Calculated properties

Task: estimate the r2SCAN-D4//ωB97X-D3(BJ) result for the gas-phase dissociative ionization e⁻ + Ru(NH2)(hfac)(CO)2 → Ru(hfac)(CO)2 + NH2⁺ + 2 e⁻ (hfac: hexafluoroacetylacetonato) (remark: not checked against measurements).
Answer: thermochemical threshold energy at 0 K 13.31 eV

Task: estimate the PBE0-D3(BJ)//ωB97X-D3(BJ) result for the gas-phase dissociative ionization e⁻ + Pt(CO)2(NCMe) → Pt(CO)(NCMe) + CO⁺ + 2 e⁻ (NCMe: acetonitrile) (remark: not checked against measurements).
Answer: thermochemical threshold energy at 0 K 14.86 eV

Task: estimate the CCSD(T)//ωB97X-D3(BJ) result for the gas-phase dissociative ionization e⁻ + SnH3(OSiMe3) → SnH2(OSiMe3) + H⁺ + 2 e⁻ (remark: not checked against measurements).
Answer: thermochemical threshold energy at 0 K 16.78 eV

Q: What does CCSD(T)//ωB97X-D3(BJ) give for the gas-phase dissociative ionization e⁻ + Se(NMe2)2 → Se(NMe2) + NMe2⁺ (rearranged) + 2 e⁻ (remark: not checked against measurements)?
A: The thermochemical threshold energy at 0 K is 7.64 eV.

Q: What does PBE0-D3(BJ)//ωB97X-D3(BJ) give for the gas-phase dissociative ionization e⁻ + La(OH)(OiPr)2 → La(OH)(OiPr)⁺ + OiPr + 2 e⁻ (remark: not checked against measurements)?
A: The thermochemical threshold energy at 0 K is 9.32 eV.

Q: What does ωB97M-V//ωB97X-D3(BJ) give for the gas-phase dissociative electron attachment e⁻ + TePh2 → TePh⁻ + Ph (remark: not checked against measurements)?
A: The thermochemical threshold energy at 0 K is 0.62 eV.

Q: What does B2GP-PLYP-D3(BJ)//ωB97X-D3(BJ) give for the gas-phase dissociative electron attachment e⁻ + CoCp(chd) → CoCp⁻ + chd (chd: 1,3-cyclohexadiene) (remark: not checked against measurements; a structure keeps a stray imaginary mode)?
A: The thermochemical threshold energy at 0 K is 2.74 eV.

Task: estimate the CCSD(T)//ωB97X-D3(BJ) result for the gas-phase dissociative electron attachment e⁻ + ZnMe2(SMe2) → ZnMe(SMe2)⁻ (as loosely held pieces) + CH3 (remark: not checked against measurements).
Answer: thermochemical threshold energy at 0 K 2.35 eV

Task: estimate the CCSD(T)//ωB97X-D3(BJ) result for the gas-phase ion-pair formation e⁻ + SbMe2(OiPr) → SbMe2⁻ + OiPr⁺ (rearranged) + e⁻ (remark: not checked against measurements).
Answer: thermochemical threshold energy at 0 K 7.91 eV

Task: estimate the PBE0-D3(BJ)//ωB97X-D3(BJ) result for the gas-phase dissociative ionization e⁻ + LaCp2(SH) → LaCp2⁺ + SH + 2 e⁻ (remark: not checked against measurements).
Answer: thermochemical threshold energy at 0 K 8.59 eV

Task: estimate the B2GP-PLYP-D3(BJ)//ωB97X-D3(BJ) result for the gas-phase dissociative electron attachment e⁻ + As(NEt2)2(OH) → As(NEt2)2⁻ + OH (remark: not checked against measurements).
Answer: thermochemical threshold energy at 0 K 2.79 eV

Task: estimate the ωB97M-V//ωB97X-D3(BJ) result for the gas-phase ion-pair formation e⁻ + LaCl3(PMe3) → LaCl2(PMe3)⁺ + Cl⁻ + e⁻ (remark: not checked against measurements).
Answer: thermochemical threshold energy at 0 K 6.97 eV